GeSi3C4 (No. 8), -1% biaxial strain in the (001) plane | PBE | longest C–neighbour distance in the first coordination sphere 1.909 Å | relative change in the (001) interplanar spacing 0.361 %